ordered Zr0.6Hf0.4O2 (C2/m, #12) by DFT (PBEsol) (remark: doubtful) → harmonic average of the effective mass of holes over crystal directions 0.704 m_0
ordered Mg0.2Cd0.8O (Cm, #8) by HSE03 → theoretical direct gap Eg,dir 1.289 eV
TiHf2NbO8 (Cmm2), +1.5% shear strain between [001] and [100] by vdW-DF2 → largest on-site spin moment 0.440 Bohr magnetons
Fe2BSb (P21, #4) by DFT (PBE) → volume 14 A^3/atom